Simulation summary

- Ti6AlSiC4 (space group P-6m2), neutral H interstitial, 48-atom cell: r²SCAN DOS within ~0.4 eV of E_F 0.299 states/eV per atom
- tetragonal GaZr2 (space group I4/mcm, tetragonal), neutral Ga vacancy, 24-atom host supercell: GGA-PBE DOS within ~0.4 eV of E_F 1.034 states/eV per atom
- cubic AuPt3 (space group Pm-3m, cubic): GGA-PBEsol DOS within ~0.4 eV of E_F 1.063 states/eV per atom, unscreened plasma energy averaged over polarisation directions 6.960 eV, direction-averaged ρλ 6.170 10⁻¹⁶ Ω m²
- rutile vanadium dioxide: GGA-PBEsol DOS within ~0.4 eV of E_F 0.538 states/eV per atom, degree of spin polarisation around E_F 71.45 %, largest local spin magnetic moment μ_spin 0.800 μB